Ga on As's site near the interface of pseudomorphic Al0.25Ga0.75As on GaAs(001), 4.9 Å into Al0.25Ga0.75As from interface no. 1, site having 1 Al and 3 Ga atoms as bonding partners by TASK (remark: one site in one model; one charge is only metastable; the same calculation in HSE06 missed its lab check) → +1/0 CTL relative to the GaAs VBM -0.16 eV